Computed values

N12 gives MgSe6Zn5 [P3m1, trigonal] a reciprocal of the direction-averaged inverse hole effective mass of 0.334 mₑ.